DFT results

amorphous SiO2 with a surface OH density of 4.1 nm⁻², band of the N-C stretch of CH2 bonded to C and N (mixed with the N-C stretch of CH3 bonded to N; the higher in wavenumber of 2 such; one mode per cell) at the reacting site before the step (O)2Hf(NEtMe)2* + H2O → (O)2Hf(NEtMe)(OH)* + HNEtMe (earlier: Hf(NEtMe)4 binds at O-H and loses NEtMe as HNEtMe, then the grafted group loses NEtMe as HNEtMe to another O-H), cell area 1.5 nm²; GGA-PBEsol (remark: such values missed their lab check in r2SCAN+rVV10; one small patch, and a learned potential made the glass); vibrational frequency in the harmonic approximation 1161 1/cm